MgZrRuRh in F-43m | PET-OMat-S (machine-learned potential) | lowest optical-branch frequency at the BZ center (negative for an imaginary mode) 154.8 1/cm
RbNaTa2O6 in Fm-3m | MACE-MPA-0+D3(BJ) (machine-learned potential) | formation energy per atom -2.81 eV atom⁻¹
Ga6Se5S in Cm | r2SCAN+D3(BJ) | volume per atom 24.1 Å3/atom
KHTe in P21/m | vdW-DF3-opt2 (remark: without LO-TO splitting) | highest phonon wavenumber at q = 0 (without LO–TO splitting) 1954 1/cm